DFT results

crystal, symmetry, method, density-of-states mass of the electrons in HSE06 [mₑ]
IrSbTe, P213, "HSE06 with spin-orbit coupling where it matters, at 300 K", 0.71